Computed values

Compound  Symmetry  Case  Functional  Result
breithauptite (NiSb)  P63/mmc  +2% biaxial strain in the (0001) plane, other dimensions held  r²SCAN  mean distance to the nearest neighbour 2.604 Å; shortest distance from Ni to its first shell of neighbours 2.565 Å; longest distance from Ni to its first shell of neighbours 2.644 Å
AuCu5Sn6  C2/m  +1.5% uniaxial strain along [100], other dimensions held  GGA-PBEsol  mean distance to the nearest neighbour 2.620 Å; shortest distance from Au to its first shell of neighbours 2.549 Å; longest distance from Au to its first shell of neighbours 2.825 Å
2H-NbS₂  P6₃/mmc, no. 194  fixed NbSe₂ cell  PBE+D3(BJ)  mean distance to the nearest neighbour 2.502 Å; mean distance from the S site to its 3 nearest neighbours 2.502 Å
rhombohedral WS₂  -  (0001) in-plane biaxial strain of -4.5%, no out-of-plane cell relaxation  PBE+D3(BJ)  mean distance to the nearest neighbour 2.379 Å; shortest distance from W to its first shell of neighbours 2.379 Å; longest distance from W to its first shell of neighbours 2.380 Å
GeCSe₄  Cc, no. 9  applied [100]–[010] shear of +2.25%  GGA-PBE  mean distance to the nearest neighbour 2.124 Å; shortest distance from Ge to its first shell of neighbours 2.393 Å; longest distance from Ge to its first shell of neighbours 2.472 Å
HgCdSTe  R3m  +1.5% biaxial strain in the (10-10) plane, other dimensions held  GGA-PBEsol  mean distance to the nearest neighbour 2.635 Å; shortest distance from Te to its first shell of neighbours 2.786 Å; longest distance from Te to its first shell of neighbours 2.845 Å
Sb₈Te₉  R-3m, no. 166  uniaxial [11-20] strain of +2%, laterally clamped  PBE+D3(BJ)  mean distance to the nearest neighbour 3.022 Å; shortest distance from Te to its first shell of neighbours 3.002 Å; longest distance from Te to its first shell of neighbours 3.180 Å
Pd2Ni2SiGe3  Pm  +2% biaxial strain in the (001) plane, other dimensions held  GGA-PBEsol  mean distance to the nearest neighbour 2.396 Å; shortest distance from Pd to its first shell of neighbours 2.388 Å; longest distance from Pd to its first shell of neighbours 2.941 Å
Hf₃NiSi₄  Pm, no. 6  (010) in-plane biaxial strain of +2.25%, no out-of-plane cell relaxation  GGA-PBEsol  mean distance to the nearest neighbour 2.495 Å; shortest distance from Hf to its first shell of neighbours 2.660 Å; longest distance from Hf to its first shell of neighbours 2.983 Å
ScInB₂O₆  R-3, no. 148  uniaxial [1-100] strain of +2.4%, laterally clamped  GGA-PBEsol  mean distance to the nearest neighbour 1.542 Å; shortest distance from In to its first shell of neighbours 2.189 Å; longest distance from In to its first shell of neighbours 2.220 Å
ordered TaSi₀.₅Ge₀.₅  Pmmm, no. 47  fixed Hf₂SiGe cell  GGA-PBE  mean distance to the nearest neighbour 2.731 Å; mean distance from the Ta site to its 4 nearest neighbours 2.731 Å
PdTa₂S₄Se₂  -  freestanding sheet, biaxially strained in plane by +2%  GGA-PBE  mean distance to the nearest neighbour 2.467 Å; height between the outermost atoms 3.575 Å; shortest distance from Ta to its first shell of neighbours 2.501 Å; longest distance from Ta to its first shell of neighbours 2.781 Å
Co3SeSn2Te  R3m  -4.5% biaxial strain in the (10-10) plane, other dimensions held  GGA-PBEsol  mean distance to the nearest neighbour 2.355 Å; shortest distance from Te to its first shell of neighbours 2.362 Å; longest distance from Te to its first shell of neighbours 2.373 Å
HfNBr  R-3m, no. 166  fixed HfNCl cell  PBE+D3(BJ)  mean distance to the nearest neighbour 2.344 Å; mean distance from the Br site to its 6 nearest neighbours 2.982 Å
Ta2NbRu3  P4/mmm  +2.25% shear strain between [100] and [001]  GGA-PBEsol  mean distance to the nearest neighbour 2.668 Å; shortest distance from Ru to its first shell of neighbours 2.622 Å; longest distance from Ru to its first shell of neighbours 3.207 Å
SnZrTaSe6  -  sheet  GGA-PBE  mean distance to the nearest neighbour 2.644 Å; height between the outermost atoms 3.123 Å; lattice constant a 6.633 Å; mean distance from the Sn site to its 6 nearest neighbours 2.806 Å
ordered GeS₀.₅Se₀.₅  P2₁/m, no. 11  applied [100]–[010] shear of +3%  rev-vdW-DF2  mean distance to the nearest neighbour 2.490 Å; shortest distance from Se to its first shell of neighbours 2.569 Å; longest distance from Se to its first shell of neighbours 2.597 Å
BaTiO3  Amm2  +1.5% biaxial strain in the (001) plane, other dimensions held  GGA-PBE  mean distance to the nearest neighbour 2.071 Å; shortest distance from O to its first shell of neighbours 1.843 Å; longest distance from O to its first shell of neighbours 2.036 Å
WMo3O12  Pm  +1.5% biaxial strain in the (001) plane, other dimensions held  rVV10  mean distance to the nearest neighbour 1.788 Å; shortest distance from W to its first shell of neighbours 1.711 Å; longest distance from W to its first shell of neighbours 2.178 Å
Ga2NP  P3m1  +1.5% uniaxial strain along [11-20], other dimensions held  GGA-PBE  mean distance to the nearest neighbour 2.103 Å; shortest distance from N to its first shell of neighbours 1.965 Å; longest distance from N to its first shell of neighbours 2.150 Å
RuSi  Pm-3m, no. 221  fixed CoSi cell  GGA-PBEsol  mean distance to the nearest neighbour 2.381 Å; mean distance from the Ru site to its 8 nearest neighbours 2.381 Å
In₃Ga₂AlN₆  P3m1, no. 156  applied [11-20]–[1-100] shear of +4.5%  GGA-PBEsol  mean distance to the nearest neighbour 1.988 Å; shortest distance from N to its first shell of neighbours 1.868 Å; longest distance from N to its first shell of neighbours 2.180 Å
SnSi3C4  P-43m  +1% uniaxial strain along [111], other dimensions held  GGA-PBEsol  mean distance to the nearest neighbour 1.942 Å; shortest distance from Sn to its first shell of neighbours 2.108 Å; longest distance from Sn to its first shell of neighbours 2.115 Å
InGa₂As₂Sb  Imm2, no. 44  (001) in-plane biaxial strain of +2%, no out-of-plane cell relaxation  GGA-PBEsol  mean distance to the nearest neighbour 2.548 Å; shortest distance from Sb to its first shell of neighbours 2.674 Å; longest distance from Sb to its first shell of neighbours 2.788 Å